First-principles data

Q: What does SevenNet-0 (machine-learned potential) give for KLiTe in P-6m2?
A: The formation enthalpy is -1.1 eV atom⁻¹.

Task: estimate the HSEsol result for Mn7Pd in Im-3m.
Answer: volume 16 Å³/atom

Task: estimate the DFT-PBEsol result for Ti6AgTe2 in P-62m.
Answer: minimum optical phonon frequency ω_min at the Γ point (imaginary modes negative) 79.34 cm⁻¹, ρph(300 K) in the ab plane 311.1 μΩ-cm, c-axis ρe-ph at 300 K 30.18 μΩ-cm, dimensionless electron–phonon coupling λel-ph 0.334 and mean free path le of conduction electrons at 300 K 3.372 nm

Task: estimate the hybrid DFT (HSE06) result for In2S3 in R-3c (+3% shear strain between [0001] and [1-100]).
Answer: average distance from each atom to its closest neighbor 2.553 Å, shortest S nearest-neighbour distance 2.548 Å and longest S bond length in the first coordination shell 2.743 Å

Task: estimate the DFT (r2SCAN) result for SrSnS2 in P2_1/m.
Answer: minimum optical phonon frequency ω_min at the Γ point (imaginary modes negative) 46.99 cm⁻¹

Task: estimate the r2SCAN+D3(BJ)-ATM result for GaNbO4 in C2/m (+1.5% biaxial strain in the (001) plane).
Answer: E_strained − E_unstrained 6.084 meV atom⁻¹ and mean in-plane stress σ∥ (positive = tensile) 5.109 GPa

Q: What does DFT (r2SCAN) give for Hf2GaN in P63/mmc?
A: The minimum optical phonon frequency ω_min at the Γ point (imaginary modes negative) is 58.53 cm⁻¹.

Q: What does hybrid DFT (HSE06) give for MgTiZn6 in P4/mmm?
A: The calculated E_gap is 0.0 eV.